the reaction Ru(cymene)(chd)* → Ru(cyclo[C(CH(CH3)2)CHCHC(CH2)CHCH])(chd)* + H* on Ru(0001) precovered with 3.8 NH per nm², 1.59 nm² cell, chd: 1,3-cyclohexadiene, cymene: p-cymene
functional: rev-vdW-DF2
remark: this method missed its lab check on clean surfaces' barriers; any barrier to entering the layer is left out
transition-state energy relative to the gas-phase reactant: -0.70 eV

the reaction NH3* → NH2* + H* on Mo(110) precovered with 8.9 Cl per nm², 1.12 nm² cell
functional: rev-vdW-DF2
remark: this method missed its lab check on clean surfaces' barriers; the barrier may be too high, as the path starts above the reactants' lowest state
transition-state energy relative to the gas-phase reactant: 0.85 eV
change in transition-state energy from the clean surface, with both energies relative to the gas: 1.20 eV